Computed values

Ta$_{2}$MoOs [#225], +1.5% biaxial strain in the (001) plane
functional: SevenNet-l3i5 (machine-learned potential)
min. optical phonon freq. at Γ (imag. as negative): 103.0 cm^-1